First-principles data

Within PW91, AlBi3Ga4P2 (R3m, no. 160) is found to have a density of states within about 0.2 eV of the Fermi level of 0.149 states/eV per atom.

Within rev-vdW-DF2, NbS2Se2W (P3m1, no. 156) is found to have a density of states within about 0.2 eV of the Fermi level of 0.474 states/eV per atom.

rock-salt HV was studied in DFT-r2SCAN, where its density of states within about 0.2 eV of the Fermi level equals 0.775 states/eV per atom and its mean Fermi velocity equals 2.806 10⁵ m/s.

Within DFT (LDA), AgAuSSe (R3m) is found to have a density of states within about 0.2 eV of the Fermi level of 0.774 states/eV per atom and a mean Fermi velocity of 4.908 10⁵ m/s.

Within LAK, Al2O6PbSr (P4/mmm, no. 123) is found to have a density of states within about 0.2 eV of the Fermi level of 0.509 states/eV per atom.

AgMo (P4/mmm, no. 123) ((001) biaxial strain, ε_∥ = +2.4%, ε_⊥ = 0) was studied in AM05, where its density of states within about 0.2 eV of the Fermi level equals 0.751 states/eV per atom, its mean Fermi velocity equals 5.615 10⁵ m/s and its mean in-plane stress, positive in tension equals 10.74 GPa.

Ga2I2OTe (Pmm2, no. 25) was studied in r2SCAN+rVV10, where its density of states within about 0.2 eV of the Fermi level equals 0.124 states/eV per atom.

AlN2W (P3m1, no. 156) ((0001) plane strained biaxially by +1.2%) was studied in AM05, where its density of states within about 0.2 eV of the Fermi level equals 0.679 states/eV per atom, its mean Fermi velocity equals 2.433 10⁵ m/s, its energy relative to the unstrained cell equals 4.219 meV/atom and its mean in-plane stress, positive in tension equals 5.245 GPa.